DFT results

| compound | case | method | remark | log₁₀ of the net reaction rate per surface site (s⁻¹) at 150 °C, side reactions ignored | log₁₀ of the net reaction rate per surface site (s⁻¹) at 250 °C, side reactions ignored | log₁₀ of the net reaction rate per surface site (s⁻¹) at 350 °C, side reactions ignored |
|---|---|---|---|---|---|---|
| a-SiO2 with an OH site density of 4.1 sites/nm² | reaction O-[C4H12NSi]* + Ru(EtCp)(dmpd) → O-Ru(EtCp)* + [C4H12NSi]dmpd (Ru(EtCp)(dmpd) = (2,4-dimethylpentadienyl)(ethylcyclopentadienyl)ruthenium) at a full inhibitor layer of bis(dimethylamino)dimethylsilane (bound by SiMe2(NMe2)2 + H* → SiC4H12N* + C2H7N; 2.1 per nm²), less one molecule per cell,, lateral cell area 1.45 nm², under 10 Pa of gas | transition-state theory on optB88-vdW//r2SCAN+rVV10 | not checked against measurements; from a constrained structure, not a true saddle; one patch of a glass that a learned potential made; the final products' energy is unknown; the reference layer relaxed to a lower form; the slab has a lower form; with estimated vibrations | -31.7 | -26.0 | -22.1 |